F dopant at the O site of amorphous Ga-Zn-O with cation ratio Ga:Zn = 5:1, charge -1, as a fluoride ion, with two electrons trapped near it, with F bonded to Ga at 2.00 Å, Ga at 2.26 Å, Ga at 2.35 Å
functional: r2SCAN
remark: a learned potential made the glass; the ion has left its site, so it's more like an interstitial near a neutral vacancy
highest harmonic wavenumber of the defect's atoms, with the host held: 333 cm-1
Bader charge of that F: -0.81 e

Cl dopant at the O site of amorphous Ga-Zn-O with cation ratio Ga:Zn = 2:1, charge +1, as a chloride ion, with Cl bonded to Ga at 2.22 Å, Zn at 2.54 Å
functional: r2SCAN
remark: a learned potential made the glass
highest harmonic wavenumber of the defect's atoms, with the host held: 319 cm-1
Bader charge of that Cl: -0.64 e